Computed values

Compound; Symmetry; Functional; K 3p orbital occupancy per atom; Centroid of the occupied K 3p PDOS (E_VBM = 0) [eV]; Th 6d orbital occupancy per atom; Th 5f orbital occupancy per atom; Centroid of the occupied Th 5f PDOS (E_VBM = 0) [eV]; S 3p orbital occupancy per atom
potassium calcium thorium sulfide (K2CaThS4); P2/m; r2SCAN+rVV10; 6.0; -12.57; 2.3; 0.6; -0.85; 5.0